Calculated properties

With RPBE//r²SCAN+rVV10, we obtain for a neutral Se atom on P's site in InP(001)-(2×2), H-covered (every dimer bearing a single H, lateral cell area of 1.39 nm²) (remark: r2SCAN+rVV10 missed its lab check; the dopant has lost some of that site's bonds) a segregation energy from the ninth atomic layer to the top atomic layer (a threefold site next to one anion) (negative if favourable) of -0.27 eV.